With RPBE//rev-vdW-DF2, we obtain for the elementary step SiCl3OCH(CH3)2* → SiCl2OCH(CH3)2* + Cl* over the silicon-terminated (021) facet of C49-phase TiSi2 (axis convention a < c < b) (remark: the saddle is mainly another motion than the bond's breaking) an energy of the activated complex relative to the reactant in the gas phase of 1.37 eV.